Calculations on an isolated pair of neutral H and Ca atoms (lowest electronic state found, relative to the separate atoms) with scalar-relativistic CCSD(T) (remark: not checked against measurements) yield an interaction energy at a separation of 0.05 Å of 4121.0 eV, an interaction energy at a separation of 0.07 Å of 2638.9 eV, an interaction energy at a separation of 0.1 Å of 1580.2 eV, an interaction energy at a separation of 0.125 Å of 1120.7 eV, an interaction energy at a separation of 0.15 Å of 837.1 eV and an interaction energy at a separation of 0.2 Å of 520.1 eV.
Calculations on an isolated pair of neutral Os and Bi atoms (lowest electronic state found, relative to the separate atoms) with scalar-relativistic Hartree-Fock (remark: not checked against measurements; lacks spin-orbit coupling, which matters here) yield an interaction energy at a separation of 2 Å of 5.861 eV, an interaction energy at a separation of 2.2 Å of 2.177 eV and an interaction energy at a separation of 2.4 Å of 0.709 eV.